DFT results

Ba₄Mn₂TiSnO₁₁ in No. 131
functional: r²SCAN
net magnetization: 0.00 Bohr magnetons per atom

strontium molybdenum selenide (SrMo₆Se₆) in No. 2
functional: r²SCAN+rVV10
net magnetization: 0.00 Bohr magnetons per atom

CdBr₂Cl₃ in No. 1
functional: r²SCAN+rVV10
net magnetization: 0.00 Bohr magnetons per atom

IrAsS3 in P21/c
functional: r²SCAN+rVV10
net magnetization: 0.00 Bohr magnetons per atom

aluminum niobium oxide (Al₃NbO₆) in No. 194
functional: r²SCAN
net magnetization: 0.00 Bohr magnetons per atom

lithium oxide in No. 70
functional: r²SCAN
net magnetization: 0.00 Bohr magnetons per atom

SbAs₃ in No. 12
functional: r²SCAN+rVV10
net magnetization: 0.00 Bohr magnetons per atom

V11As12 in R-3
functional: r²SCAN
net magnetization: 0.30 Bohr magnetons per atom

silver hexachlororhenate in No. 162
functional: r²SCAN
net magnetization: 0.00 Bohr magnetons per atom

aluminum niobium vanadium telluride (Al₂NbVTe₆) in No. 15
functional: r²SCAN+rVV10
net magnetization: 0.10 Bohr magnetons per atom

lutetium magnesium selenide (Lu₂MgSe₄) in No. 227
functional: r²SCAN
net magnetization: 0.00 Bohr magnetons per atom

intermetallic YNiIr in No. 74
functional: r²SCAN
net magnetization: 0.00 Bohr magnetons per atom

Hf2VAu in P4/nmm
functional: r²SCAN
net magnetization: 0.05 Bohr magnetons per atom

Cu₂ZrGeO₆ in No. 2
functional: r²SCAN
net magnetization: 0.00 Bohr magnetons per atom

AuSbTe3 in P1
functional: r²SCAN+rVV10
net magnetization: 0.00 Bohr magnetons per atom

antiperovskite manganese nickel nitride in No. 221
functional: r²SCAN
net magnetization: 0.00 Bohr magnetons per atom

Cu2BeO4 in Fd-3m
functional: r²SCAN+U
net magnetization: 0.57 Bohr magnetons per atom

strontium scandium oxide (SrScO) in No. 63
functional: r²SCAN
remark: the magnetic order is undecided
net magnetization: 0.10 Bohr magnetons per atom

Tl₂SiTeO₆ in No. 163
functional: r²SCAN+rVV10
net magnetization: 0.00 Bohr magnetons per atom

zirconium manganese ruthenium oxide (Zr₈MnRu₃O₂) in No. 166
functional: r²SCAN
net magnetization: 0.00 Bohr magnetons per atom

intermetallic ZrFeSn₂ in No. 63
functional: r²SCAN
net magnetization: 0.00 Bohr magnetons per atom

intermetallic Ca₄SnBi₄ in No. 156
functional: r²SCAN
net magnetization: 0.00 Bohr magnetons per atom

yttrium iron cobalt boride (Y₅Fe₄CoB₅) in No. 85
functional: r²SCAN
remark: the magnetic order is undecided
net magnetization: 0.42 Bohr magnetons per atom

cesium thallium nickel chloride (Cs₂TlNiCl₆) in No. 123
functional: r²SCAN+rVV10
net magnetization: 0.00 Bohr magnetons per atom

tantalum molybdenum nitride (TaMo₂N₃) in No. 156
functional: r²SCAN
net magnetization: 0.00 Bohr magnetons per atom

NiCr2ZrO6 in P-3m1
functional: r²SCAN+U
remark: the magnetic order is undecided
net magnetization: 0.80 Bohr magnetons per atom

scandium rhodium boride (Sc₃RhB₂) in No. 47
functional: r²SCAN
remark: the magnetic order is undecided
net magnetization: 0.00 Bohr magnetons per atom

aluminum silicide (Al₃Si) in No. 11
functional: r²SCAN
net magnetization: 0.00 Bohr magnetons per atom

tungsten technetium silicide (W₃TcSi₈) in No. 123
functional: r²SCAN
net magnetization: 0.00 Bohr magnetons per atom

TlVF3 in P63/mmc
functional: r²SCAN
net magnetization: 0.00 Bohr magnetons per atom

GaSiO₂ in No. 5
functional: r²SCAN
net magnetization: 0.00 Bohr magnetons per atom

barium yttrium indium antimonide (Ba₃YInSb₄) in No. 5
functional: r²SCAN
net magnetization: 0.00 Bohr magnetons per atom